{"compound": "HoPtAl", "space_group": "#62", "method": "DFT-r2SCAN", "superconducting temperature at other mu star without 4f moments (0.10) [K]": 0.29, "superconducting temperature at other mu star without 4f moments (0.16) [K]": 0.00}
{"compound": "Tm2Au2Sn", "space_group": "P42/mnm", "method": "DFT-r2SCAN", "superconducting temperature at other mu star without 4f moments (0.10) [K]": 0.38, "superconducting temperature at other mu star without 4f moments (0.16) [K]": 0.00}